Simulation summary

We ran PBEsol on ordered LiLuPdSi0.5Ge0.5 (space group R3m) and found that its atomic volume is 15.8 Å^3/atom.
When arsenopyrite-type iridium dinitride (under biaxial strain of -2.25% in the (100) plane, other dimensions fixed) is calculated with r2SCAN (remark: doubtful: two programs disagree under PBEsol), the E(ε) − E(0) is 31.57 meV atom⁻¹.